compound	symmetry	functional	bulk modulus B [GPa]
NiGaO₃	No. 2	r2SCAN+U	210
TiSnSb	No. 70	PBEsol	95
Mn3B2	P4/mbm	r²SCAN	248
Cu3Ge	P63/mmc	r²SCAN	145
Sc₂FeRh₅B₂	No. 127	r²SCAN	213
α-Pt₁₂Si₅	-	r²SCAN	219
Hf₅AgSn₃	No. 193	r²SCAN	126
VO(SeO3)	P21/c	r²SCAN	60